## Cr₂V₂OF₆ [Fd3̄m, cubic]
r2SCAN+U results
spin splitting between the valence band edges: 0.33 eV
E_CBM(opposite spin) − E_CBM: 1.29 eV